Simulation summary

## AcAsS [P21/m, no. 11]
r²SCAN+D4 results
D_calc: 7.07 g/cc
ΔE vs. competing phases: -90 meV per atom

## potassium trichlorostannate [Pnma, no. 62]
r²SCAN+rVV10 results
D_calc: 3.19 g/cc
ΔE vs. competing phases: 2 meV per atom
cohesion energy: 3.33 eV/atom

## LiAsF6·3H2O [P63mc]
r²SCAN+rVV10 results
D_calc: 2.65 g/cc
ΔE vs. competing phases: -3 meV per atom
cohesion energy: 3.72 eV/atom

## CsZnScS3 [Cmcm, no. 63]
r²SCAN+rVV10 results
D_calc: 3.82 g/cc
ΔE vs. competing phases: -18 meV per atom
cohesion energy: 4.35 eV/atom

## Na2PdH5 [P4/mmm, no. 123]
DFT (PBEsol) results
D_calc: 2.83 g/cc
DOS at E_F: 0.07 per eV per atom

## CsCu3O2 [P-3m1, no. 164]
r²SCAN+rVV10 results
D_calc: 4.88 g/cc
ΔE vs. competing phases: 3 meV per atom
cohesion energy: 3.96 eV/atom

## indium oxychloride [Pmmn, no. 59]
optB86b-vdW results
D_calc: 4.66 g/cc
ΔE vs. competing phases: -4 meV per atom
experiment: density 4.64 g/cm³

## Hg3Ge3Si5O17 [P1, no. 1]
r2SCAN meta-GGA results
D_calc: 4.33 g/cc
cohesion energy: 5.21 eV/atom

## RuBe3 [P63/mmc, no. 194]
r2SCAN meta-GGA results
D_calc: 5.75 g/cc
ΔE vs. competing phases: 71 meV per atom
cohesion energy: 4.75 eV/atom
DOS at E_F: 0.27 per eV per atom

## BaSiH2 [Pnma, no. 62]
r2SCAN meta-GGA results
D_calc: 3.74 g/cc
ΔE vs. competing phases: 58 meV per atom
cohesion energy: 3.26 eV/atom

## NeTe2 [Pmmm, no. 47]
optB86b-vdW results
D_calc: 4.66 g/cc
DOS at E_F: 0.458 per eV per atom

## CaSiN [P4/nmm]
r2SCAN meta-GGA results
D_calc: 3.07 g/cc
ΔE vs. competing phases: 224 meV per atom
cohesion energy: 4.78 eV/atom
DOS at E_F: 0.18 per eV per atom

## NaCo2AuO4 [P-6m2, no. 187]
r²SCAN+U results
D_calc: 8.15 g/cc
ΔE vs. competing phases: 31 meV per atom

## InSbTe2 [R-3m, no. 166]
r2SCAN meta-GGA results
D_calc: 6.36 g/cc
cohesion energy: 2.57 eV/atom
DOS at E_F: 0.034 per eV per atom

## ThCuPO [P4/nmm, no. 129]
r²SCAN+rVV10 results
D_calc: 9.13 g/cc
ΔE vs. competing phases: -54 meV per atom
cohesion energy: 6.43 eV/atom
DOS at E_F: 0.04 per eV per atom

## NaNiGe [P4/nmm, no. 129]
r2SCAN meta-GGA results
D_calc: 4.66 g/cc
ΔE vs. competing phases: 11 meV per atom
cohesion energy: 3.43 eV/atom
DOS at E_F: 0.34 per eV per atom